DFT results

Sc₃NiRh₂ (space group P4/mmm) / r2SCAN / n(Sc 3d) per atom summed over filled states 1.8 / band center ε_3d − E_F of occupied Sc states -2.55 eV / n(Ni 3d) per atom summed over filled states 8.9 / band center ε_3d − E_F of occupied Ni states -2.12 eV / n(Rh 4d) per atom summed over filled states 8.4 / band center ε_4d − E_F of occupied Rh states -2.94 eV
C₁₆H₁₀CdN₆S₂ (space group P1̄) / r²SCAN+rVV10 / n(Cd 4d) per atom summed over filled states 10 / DOS-weighted average of E − E_VBM over occupied Cd 4d states -6.73 eV / n(C 2p) per atom summed over filled states 2.7 / DOS-weighted average of E − E_VBM over occupied C 2p states -4.84 eV / n(N 2p) per atom summed over filled states 3.5 / DOS-weighted average of E − E_VBM over occupied N 2p states -3.73 eV
K2ThSi3O9 (space group P63/m) / r2SCAN / n(K 3p) per atom summed over filled states 6.0 / DOS-weighted average of E − E_VBM over occupied K 3p states -11.61 eV / n(Th 6d) per atom summed over filled states 1.4 / DOS-weighted average of E − E_VBM over occupied Th 6d states -2.76 eV / n(Th 5f) per atom summed over filled states 0.6 / DOS-weighted average of E − E_VBM over occupied Th 5f states -1.60 eV
Ca₂Rh₅Ga₂Ge (space group P4/mbm) / r2SCAN / n(Rh 4d) per atom summed over filled states 8.5 / band center ε_4d − E_F of occupied Rh states -2.38 eV / n(Ga 4s) per atom summed over filled states 1.2 / band center ε_4s − E_F of occupied Ga states -7.31 eV / n(Ga 4p) per atom summed over filled states 2.3 / band center ε_4p − E_F of occupied Ga states -3.36 eV
Ti₄CrBi₂ (space group I4/mcm) / r2SCAN / n(Bi 6p) per atom summed over filled states 3.8 / band center ε_6p − E_F of occupied Bi states -2.78 eV
CeSnCl₆ (space group P3̄1c) / r²SCAN+rVV10 / n(Ce 5d) per atom summed over filled states 1.9 / n(Ce 4f) per atom summed over filled states 1.0 / DOS-weighted average of E − E_VBM over occupied Ce 4f states -1.75 eV / n(Sn 5s) per atom summed over filled states 1.9 / DOS-weighted average of E − E_VBM over occupied Sn 5s states -4.68 eV / n(Sn 5p) per atom summed over filled states 1.3
Tl2PbHfSe4 (space group C2/c) / r²SCAN+rVV10 / n(Hf 5d) per atom summed over filled states 2.6 / n(Se 4p) per atom summed over filled states 4.6 / DOS-weighted average of E − E_VBM over occupied Se 4p states -2.81 eV
Ti₂Ru₃Al (space group P4/mmm) / r2SCAN / n(Ti 3d) per atom summed over filled states 2.7 / band center ε_3d − E_F of occupied Ti states -2.29 eV / n(Ru 4d) per atom summed over filled states 7.5 / band center ε_4d − E_F of occupied Ru states -2.38 eV / n(Al 3p) per atom summed over filled states 2.1 / band center ε_3p − E_F of occupied Al states -3.50 eV
Ta3Ru (space group Cmcm) / r2SCAN / n(Ta 5d) per atom summed over filled states 4.0 / band center ε_5d − E_F of occupied Ta states -2.34 eV / n(Ru 4d) per atom summed over filled states 7.2 / band center ε_4d − E_F of occupied Ru states -3.09 eV
pyrite-type palladium diantimonide / r2SCAN / n(Pd 4d) per atom summed over filled states 9.2 / band center ε_4d − E_F of occupied Pd states -3.80 eV / n(Sb 5s) per atom summed over filled states 1.7 / band center ε_5s − E_F of occupied Sb states -9.23 eV / n(Sb 5p) per atom summed over filled states 3.2 / band center ε_5p − E_F of occupied Sb states -3.05 eV
La₂Pd₄CuSb₃ (space group P4̄m2) / r2SCAN / n(Cu 3d) per atom summed over filled states 9.8 / band center ε_3d − E_F of occupied Cu states -2.40 eV / n(Sb 5s) per atom summed over filled states 1.5 / band center ε_5s − E_F of occupied Sb states -10.10 eV / n(Sb 5p) per atom summed over filled states 3.5 / band center ε_5p − E_F of occupied Sb states -3.45 eV
La4Os6O19 (space group I23) / r2SCAN / n(O 2p) per atom summed over filled states 4.8 / band center ε_2p − E_F of occupied O states -4.99 eV
YHfRu2 (space group P4/mmm) / r2SCAN / n(Y 4d) per atom summed over filled states 2.1 / band center ε_4d − E_F of occupied Y states -1.95 eV / n(Hf 5d) per atom summed over filled states 2.8 / band center ε_5d − E_F of occupied Hf states -2.41 eV / n(Ru 4d) per atom summed over filled states 7.4 / band center ε_4d − E_F of occupied Ru states -1.90 eV
LaMg2Pd4Al (space group R-3m) / r2SCAN / n(Al 3p) per atom summed over filled states 2.4 / band center ε_3p − E_F of occupied Al states -3.79 eV
EuPtIn₄ (space group Cmcm) / r2SCAN / n(Eu 5d) per atom summed over filled states 1.8 / band center ε_5d − E_F of occupied Eu states -2.79 eV / n(Eu 4f) per atom summed over filled states 6.8 / band center ε_4f − E_F of occupied Eu states -0.42 eV / n(Pt 5d) per atom summed over filled states 9.0 / band center ε_5d − E_F of occupied Pt states -3.54 eV
Cr₂MnC (space group Cmcm) / r2SCAN / n(Cr 3d) per atom summed over filled states 5.1 / band center ε_3d − E_F of occupied Cr states -2.47 eV / n(Mn 3d) per atom summed over filled states 5.6 / band center ε_3d − E_F of occupied Mn states -2.84 eV / n(C 2p) per atom summed over filled states 3.4 / band center ε_2p − E_F of occupied C states -5.09 eV
Rb₄KTl₃I₈ (space group R3̄m) / r²SCAN+rVV10 / n(Rb 4p) per atom summed over filled states 6.0 / DOS-weighted average of E − E_VBM over occupied Rb 4p states -9.85 eV / n(K 3p) per atom summed over filled states 6.0 / DOS-weighted average of E − E_VBM over occupied K 3p states -12.69 eV / n(Tl 6s) per atom summed over filled states 2.0 / DOS-weighted average of E − E_VBM over occupied Tl 6s states -3.58 eV
Sr2InTaO6 (space group Fm-3m) / r2SCAN / n(O 2p) per atom summed over filled states 5.1 / DOS-weighted average of E − E_VBM over occupied O 2p states -1.92 eV
Rb₆AuH₃Cl₂ (space group C2/m) / r²SCAN+rVV10 / n(Rb 4p) per atom summed over filled states 6.0 / DOS-weighted average of E − E_VBM over occupied Rb 4p states -10.27 eV / n(Au 5d) per atom summed over filled states 10 / DOS-weighted average of E − E_VBM over occupied Au 5d states -1.65 eV / n(H 1s) per atom summed over filled states 1.6 / DOS-weighted average of E − E_VBM over occupied H 1s states -0.20 eV
HfFeZn₂ (space group Cmcm) / r2SCAN / n(Hf 5d) per atom summed over filled states 3.5 / band center ε_5d − E_F of occupied Hf states -2.07 eV / n(Fe 3d) per atom summed over filled states 6.8 / band center ε_3d − E_F of occupied Fe states -2.47 eV / n(Zn 3d) per atom summed over filled states 9.9 / band center ε_3d − E_F of occupied Zn states -7.38 eV
Np₂O₃Cl₄ (space group P1̄) / r²SCAN+rVV10 / n(Np 6d) per atom summed over filled states 1.6 / DOS-weighted average of E − E_VBM over occupied Np 6d states -3.52 eV / n(Np 5f) per atom summed over filled states 3.6 / DOS-weighted average of E − E_VBM over occupied Np 5f states -1.34 eV / n(O 2p) per atom summed over filled states 4.4 / DOS-weighted average of E − E_VBM over occupied O 2p states -3.17 eV
Ba₂AuHfTe₅ (space group Cmc2₁) / r²SCAN+rVV10 / n(Ba 5p) per atom summed over filled states 6.0 / band center ε_5p − E_F of occupied Ba states -13.34 eV / n(Au 5d) per atom summed over filled states 9.7 / band center ε_5d − E_F of occupied Au states -4.10 eV / n(Hf 5d) per atom summed over filled states 2.7 / n(Te 5s) per atom summed over filled states 1.8
Pd6SnB2 (space group C2/m) / r2SCAN / n(Pd 4d) per atom summed over filled states 9.2 / band center ε_4d − E_F of occupied Pd states -3.54 eV / n(Sn 5s) per atom summed over filled states 1.4 / band center ε_5s − E_F of occupied Sn states -7.78 eV / n(Sn 5p) per atom summed over filled states 2.5 / band center ε_5p − E_F of occupied Sn states -3.85 eV
Sc3Co2Ge3 (space group Cmcm) / r2SCAN / n(Sc 3d) per atom summed over filled states 1.9 / band center ε_3d − E_F of occupied Sc states -2.04 eV / n(Co 3d) per atom summed over filled states 7.9 / band center ε_3d − E_F of occupied Co states -1.99 eV / n(Ge 4s) per atom summed over filled states 1.4 / band center ε_4s − E_F of occupied Ge states -9.17 eV